First-principles data

With rev-vdW-DF2, we obtain for Rh(PF3)2 on Al/Rh-terminated RhAl(110) a nearest surface Al distance from adsorbate Rh of 2.42 angstrom, a shortest Rh_ads–Rh_surf distance of 2.83 angstrom, a Rh-P bond length of the adsorbed species of 2.20 angstrom and a maximum F–P bond distance in the adsorbate of 1.59 angstrom.